Simulation summary

Ti₆Sn₂C (Fm3̄m) by DFT-r2SCAN => formation energy per atom -0.5 eV per atom
CuPt₂F₁₂ (P1̄) by r²SCAN+U+rVV10 => formation energy per atom -1.5 eV per atom
Am(OH)₃ (P6₃/m) by DFT-r2SCAN => formation energy per atom -1.8 eV per atom [experiment: formation enthalpy = -1366.8 kJ/mol, or -2.0237 eV/atom (hexagonal, powder, 298.15 K, recalculated with revised Am metal dissolution enthalpy, solution calorimetry)]
LaPd₃Au₉ (C2/m) by DFT-r2SCAN => formation energy per atom -0.3 eV per atom